RPBE on r2SCAN geometries run on niobium(III) nitride in P-6m2, #187, vacancy-assisted Si migration, on Nb's site, paired with a vacancy of Nb (remark: not checked against measurements; activation energies built on it missed their lab check) finished: migration barrier within the (001) plane = 3.03 eV, upper limit on the migration energy for diffusion in all three dimensions = 3.63 eV, peak energy of the highest impurity–vacancy exchange step, measured from the most strongly bound impurity–vacancy pair = 3.03 eV
DFT-r2SCAN run on diamond-cubic germanium, He(i) migration, path: the lowest for long-range travel, charge 0 finished: E_m = 0.62 eV
RPBE run on dihafnium silicide in I4/mcm, #140, native Hf interstitial (remark: the same calculation in r2SCAN missed its lab check on diffusion in compounds; a lower path may exist) finished: basal-plane migration energy = 0.26 eV, Q⊥c (formation plus migration), stoichiometric crystal at 300 °C = 7.40 eV, migration energy E_m (∥ c) = 0.66 eV, Q∥c (formation plus migration), stoichiometric crystal at 300 °C = 7.81 eV
DFT-PBEsol run on wurtzite GaN in P63mc, Pd migration by the interstitial mechanism, path: the lowest for long-range travel within one plane, charge +2 (remark: a change of spin could lower the barrier; not checked against measurements) finished: E_m = 0.59 eV
DFT-PBEsol run on aluminum monovacancy on the mixed aluminum–ruthenium termination of Os2Al3-type Ru2Al3(112), ideal cut, lowest-energy termination (remark: the same calculation in r2SCAN missed its lab check on pure metals' adatoms; this ideal face wouldn't be stable in equilibrium; uses lower magnetic states in which it wasn't relaxed) finished: activation energy for migration along [-110] = 0.96 eV, sum of formation and migration energies for diffusion along [-110], stoichiometric composition at 300 °C = 2.12 eV, E_TS − E(lowest metastable state) on the migration path along [-110] = 0.35 eV, E_m (⊥ [-110]) = 1.99 eV, activation energy for diffusion perpendicular to [-110] (formation + migration), stoichiometric crystal at 300 °C = 3.14 eV
DFT-r2SCAN run on tungsten monocarbide in P-6m2, #187, Ag(i) migration (remark: not checked against measurements) finished: migration barrier within the (001) plane = 1.84 eV, upper limit on the migration energy for diffusion in all three dimensions = 3.77 eV, formation energy of the highest transition state for Ag migration, referenced to bulk Ag = 15.70 eV, true interstitial energy above the ground-state configuration on a host lattice site = 0.10 eV, E_m for the direct interstitial mechanism, solute never residing on a host site = 3.88 eV
RPBE on r2SCAN geometries run on tantalum heminitride in P-31m, #162, Ni(i) migration (remark: not checked against measurements) finished: migration barrier within the (001) plane = 1.94 eV, migration barrier in all three dimensions = 2.84 eV, formation energy of the highest transition state for Ni migration, referenced to bulk Ni = 5.21 eV
RPBE run on Cu2Al3 in P-3m1, #164, native Cu interstitial (remark: the same calculation in r2SCAN missed its lab check on diffusion in compounds) finished: basal-plane migration energy = 0.97 eV, Q⊥c (formation plus migration), stoichiometric crystal at 300 °C = 1.30 eV